Calculations on the (11-20) face of I1 P1 Sr1 Zr1 in R3m, #160 (t_film = 8.1 Å) with PET-OMat-S (machine-learned potential) yield a surface energy of 0.52 J m⁻².